Computed values

Crystal & Symmetry & System & Method & Result \\
\hline
Ca₃(BO₃)As & P6₃/mmc & temperature: 300, mass of: Ca, mass: 137.3 & Boltzmann equation in r2SCAN, with Ca's mass set to 137.3 & off-diagonal share of the phonon thermal conductivity at 300 K from r2SCAN Boltzmann transport with one atomic species assigned a different mass 7.70 %; four-phonon scattering fraction for heat-carrying modes at 300 K from the Boltzmann transport equation with r2SCAN and an altered atomic mass for one element 7.5 %; phonon mean free path at 50% cumulative lattice thermal conductivity at 300 K (BTE, r2SCAN, one element's mass changed) 28.0 nm; r2SCAN phonon thermal conductivity in the a direction at 300 K from Boltzmann transport theory with one element's mass artificially altered 2.07 W/m·K; r2SCAN lattice thermal conductivity κ_lat in the b direction at 300 K from the Boltzmann transport equation with one element's mass altered 2.07 W/m·K; κ_L along c at 300 K (r2SCAN BTE, mass of one atomic species changed) 2.43 W/m·K \\
Y2Mn2O7 & Fd-3m & - & r2SCAN+U & theoretical band gap E_g 1.69 eV \\
ordered AgGaTe₀.₅Se₁.₅ & C2 & - & HSE06 & theoretical band gap E_g 1.32 eV \\
LaGaSe₂ & Pm & - & G0W0 with spin-orbit coupling & theoretical band gap E_g 1.07 eV \\
Nb₂Pd₈Pt & C2/m & - & r2SCAN, from the Fermi surface & average Drude plasma frequency 2.65 eV \\
ordered CuIn₀.₅Al₀.₅Se₁.₅S₀.₅ & P1 & - & DD-r2SCANH with spin-orbit coupling & theoretical band gap E_g 1.61 eV \\
Sc₂OsPd & Fm-3m & - & r2SCAN+rVV10 & bulk modulus 156 GPa \\
Gd3CuO6 & P-1 & temperature: 300 & Boltzmann equation in r2SCAN+U & r2SCAN+U BTE mode-averaged phonon linewidth normalized by frequency at 300 K 2.52 %; wave-like tunneling fraction of the lattice thermal conductivity at 300 K from the Boltzmann transport equation with r2SCAN+U 12.19 % \\
Mo₃Al₂Si₄ & C222 & spin-orbit: if heavy & linear response in r2SCAN & λ 0.39 \\
SrAgTeF & P4/nmm & - & AMSET without the carriers' screening of phonons (r2SCAN's bands fitted to HSE06's, with spin-orbit coupling) & μ_h (AMSET, 900 K) 4 cm² V⁻¹ s⁻¹; maximum p-type power factor at 900 K from AMSET 5.4 μW/(cm K²); AMSET thermopower at 900 K for 10¹⁹ cm⁻³ hole doping 430 μV/K; figure of merit zT at 900 K and optimal hole doping, using an assumed value of κ_l 0.30; AMSET-calculated p-type mobility at 900 K along the axis with the second-highest mobility 6 cm² V⁻¹ s⁻¹; Fröhlich scattering rate for holes in the pristine material at 900 K 548.2 per ps \\
K₃AsSe₄ & Pnma & - & HSE06 & E_f -0.92 eV/atom \\
CsNa₂BN₂ & I4/mmm & - & r2SCAN & net magnetic moment μ 0.00 μ_B/atom \\
2H delafossite CuAlO₂ & - & - & r2SCAN & max. principal κ_L (300 K, BTE, r2SCAN) 78.49 W/m·K \\
Tb₂FeC₄ & Ibam & - & r2SCAN & atomic volume 13.0 Å³/atom \\
TiCo₄Al₃ & I4/mmm & - & G₀W₀@r2SCAN & hot-electron lifetime at 2 eV (G0W0) 8.3 fs; inelastic mean free path (IMFP) of 2 eV electrons from G₀W₀ 1.82 nm; inelastic mean free path (IMFP) of 5 eV electrons from G₀W₀ 1.1 nm; hot-hole lifetime at 2 eV (G0W0) 6.4 fs; hot-hole inelastic mean free path λ_h at 2 eV from one-shot GW 0.6 nm \\
NaAl₅Ti₂O₁₂ & Pbam & - & r2SCAN & max. principal κ_L (300 K, BTE, r2SCAN) 17.05 W/m·K \\